Computed values

free-standing (101) slab of polar orthorhombic (Pca21) HfO2 with 8 cation layers, c-axis polarization, 4 H2O added to each side of the slab, in-plane cell area 36 Å² by r²SCAN+rVV10 (remark: not checked against measurements; it may have no barrier to the lower form; only metastable) -> percent change in the distance between cation planes 7 and 8 with respect to the bulk (counting from the positively polarized surface) 2.0 %